Task: estimate the r2SCAN result for tetragonal FeIn$_{2}$O$_{4}$ in I4$_{1}$/amd.
Answer: cell length a 6.345 Å and c lattice constant 8.974 Å

Task: estimate the r2SCAN result for the (311) facet of cubic Mg$_{3}$Ga in Pm-3m (11.7 Å thick film).
Answer: vacuum work function 3.7 eV

Q: What does WC give for the (110) surface of Hf2NiC in Cmcm (9.8 Å film)?
A: The density of electronic states g(E) within roughly 0.2 eV on either side of the Fermi level is 0.623 states/eV per atom.

Q: What does PBE0 give for monoclinic ordered GaTe$_{0.25}$Se$_{0.25}$S$_{0.5}$ in Cm?
A: The E$_{onset}$ (α = 10 μm⁻¹) is 3.944 eV, the reflectivity R(λ = 589 nm) is 21.35 %, the 589 nm refractive index is 2.718, the imaginary refractive index (589 nm) is 0.000, the 193 nm refractive index is 2.640 and the imaginary refractive index (193 nm) is 2.424.

Q: What does HSE06 give for a neutral Ni-on-Zr antisite in trigonal Zr$_{3}$PtNi$_{2}$Zn$_{3}$ in P31m (supercell of 27 atoms)?
A: The density of electronic states g(E) within roughly 0.4 eV on either side of the Fermi level is 0.530 states/eV per atom.

Q: What does r2SCAN give for monoclinic ordered CaPdSn$_{0.5}$Ge$_{1.5}$ in Cm?
A: The D$_{calc}$ is 6.464 g/cm^3, the mean NN distance is 2.737 Å, the cell length a is 10.78 Å, the b-axis lattice constant is 4.382 Å, the c lattice constant is 6.849 Å and the lattice angle β of the conventional cell is 91.43 degrees.

Task: estimate the BEEF-vdW result for a neutral vacant Sb site in tetragonal Ti$_{5}$GaSb$_{2}$ in I4/mcm (supercell of 32 atoms).
Answer: density of electronic states g(E) within roughly 0.4 eV on either side of the Fermi level 1.019 states/eV per atom

Q: What does r2SCAN give for the (100) facet of D022 VPd$_{3}$ (3.8 Å thick film) (remark: not the ground state; doubtful)?
A: The vacuum work function is 4.8 eV.

Task: estimate the r²SCAN+rVV10 result for a neutral vacant Sn site in hexagonal CrSnO$_{2}$ in P6$_{3}$/mmc (supercell of 32 atoms).
Answer: net spin magnetic moment per cell 23.66 Bohr magnetons and largest atomic spin magnetic moment 2.617 Bohr magnetons

Task: estimate the HSE06 result for the (11-20) facet of hexagonal HfPo in P6$_{3}$/mmc (5.6 Å thick film).
Answer: density of electronic states g(E) within roughly 0.4 eV on either side of the Fermi level 0.497 states/eV per atom

Q: What does r2SCAN give for a neutral H interstitial in MgPd2Ga in P4/mmm (32-atom cell, from the pure elements)?
A: The formation enthalpy is 0.7 eV.

Task: estimate the PBEsol result for the (11-20) facet of rhombohedral SrPtAl$_{2}$ in R-3m (8.6 Å thick film) (remark: doubtful).
Answer: density of electronic states g(E) within roughly 0.2 eV on either side of the Fermi level 0.705 states/eV per atom

Task: estimate the r²SCAN+SOC result for TaV5W4 in P4/mmm (remark: doubtful: it includes the strain energy of another functional's geometry).
Answer: formation enthalpy -0.1 eV atom⁻¹

Q: What does HSE06 give for wurtzite aluminium nitride?
A: The cell length a is 3.105 Å and the c lattice constant is 4.968 Å.
As measured, it has a = 3.112, c = 4.981 Å (wurtzite).

Q: What does PBEsol give for VPtB in Cmcm?
A: The bulk modulus B$_{0}$ is 268 GPa.

Task: estimate the r2SCAN result for Ni substituting for Al in zinc aluminate spinel in Fd-3m (substitution level 1/16).
Answer: energy of substitution 5.9 eV